First-principles data

We ran HSE06 hybrid DFT on the (010) surface of Ca3Sn2O7 (space group Cmc21) (ending in 4 O over 3 O, from the bulk band edges) and found that its IP is 7.19 eV.

We ran r²SCAN+rVV10 on the (1 1 0) surface plane of ordered Mg0.5Zn0.5Se (space group I-42d) (MgZnSe2 termination above MgZnSe2, from the bulk band edges) and found that its IP is 6.26 eV.

We ran r2SCAN meta-GGA on the (0 0 1) surface plane of AgCuCdSiS4 (space group I-4) (Cu (out of AgCu) termination above 2 S, from the bulk band edges) and found that its IP is 5.23 eV.

We ran r2SCAN meta-GGA on the (0 1 1) surface plane of CuIrSiS4 (space group Imma) (a half-occupied layer of Ir termination above Cu, from the bulk band edges) and found that its IP is 4.92 eV.

We ran HSE06 hybrid DFT on the (1 1 -1) surface plane of Cs4Re6(CN)4S9 (space group P-1) (2 N (out of CsN2S2) termination above Cs (out of Cs2S2), 2 C, CsS2 (out of Cs2S2), 2 S, 2 Re, CsS2 (out of CsN2S2) and CsN2S2, from the bulk band edges) and found that its IP is 5.35 eV.

We ran HSE06 hybrid DFT on the (1 2 0) surface plane of Ga2GeO4 (space group Ama2) (a half-occupied layer of O termination above O and Ga, from the bulk band edges) and found that its IP is 7.31 eV.

We ran r2SCAN meta-GGA on the (0 1 0) surface plane of ZnBeSe2 (space group Pna21) (Se termination above ZnBe, pattern: 2 of 2 that end so, from the bulk band edges) and found that its IP is 5.99 eV.

We ran HSE06 hybrid DFT on the (110) surface of AgAlSeS (space group Cc) (ending in Se over Al, from the bulk band edges) and found that its IP is 6.63 eV.